Calculated properties

1. LuCuCoAsP (C222₁, No. 20): SOGGA density of states within about 0.4 eV of the Fermi energy 0.383 states/eV per atom
2. W3Al (Pm-3n), In substituting for Al, 1 in 8: DFT (PBEsol) density of states within about 0.4 eV of the Fermi energy 0.391 states/eV per atom
3. ZrCu9Zn2 (C2/m): hybrid DFT (HSE06) density of states within about 0.4 eV of the Fermi energy 0.387 states/eV per atom
4. Y₄SnN₂S (P6̄m2, No. 187), substitutional Te on the S site, substituted fraction x = 1/4: HISS density of states within about 0.4 eV of the Fermi energy 0.283 states/eV per atom
5. La₂YMn₄Sn₄ (Immm, No. 71): DFT (PBEsol) (remark: not the ground state) density of states within about 0.4 eV of the Fermi energy 1.010 states/eV per atom, spin polarization near the Fermi level -40.79 %, highest zone-center phonon frequency of the computed cell 218.0 cm⁻¹, max. atomic spin moment m_s 3.316 Bohr magnetons, ΔE_mix vs. Immm La₃Mn₄Sn₄ and Immm Y₃Mn₄Sn₄ 3.530 meV per atom
6. CoNi₃Cu₄ (P4mm, No. 99), neutral Ni antisite on the Co site, supercell of 32 atoms: r2SCAN+rVV10 density of states within about 0.4 eV of the Fermi energy 0.690 states/eV per atom, spin polarization near the Fermi level -55.31 %, net μ_spin per cell 13.48 Bohr magnetons, max. atomic spin moment m_s 2.017 Bohr magnetons
7. Y₂Pt₅Cu₅ (Pmmm, No. 47), neutral Cu antisite on the Y site (18-fold site), supercell of 24 atoms: DFT (PBEsol) density of states within about 0.4 eV of the Fermi energy 0.467 states/eV per atom
8. Nb₇Pt (R3̄m, No. 166), neutral Nb-site vacancy (site 3 of 3), supercell of 32 atoms: DFT (r2SCAN) density of states within about 0.4 eV of the Fermi energy 0.867 states/eV per atom
9. IrRhNi₂ (P4mm, No. 99), substitutional Mn on the Ni site (next to 4 Ir and 8 Ni), substituted fraction x = 1/16: DFT (PBEsol) density of states within about 0.4 eV of the Fermi energy 1.491 states/eV per atom, spin polarization near the Fermi level -6.44 %, net μ_spin per cell 5.763 Bohr magnetons, max. atomic spin moment m_s 2.603 Bohr magnetons
10. La₂Pd₄InAl₃ (C222, No. 21), neutral Pd-site vacancy (site 2 of 3), supercell of 30 atoms: hybrid DFT (HSE06) density of states within about 0.4 eV of the Fermi energy 0.496 states/eV per atom
11. Ti2Cr2C3N (R-3m), neutral Ti-on-Cr antisite, 32-atom cell: DFT (r2SCAN) density of states within about 0.4 eV of the Fermi energy 0.460 states/eV per atom
12. Pd₆In₂SnSb (Pmm2, No. 25): DFT (r2SCAN) density of states within about 0.4 eV of the Fermi energy 0.444 states/eV per atom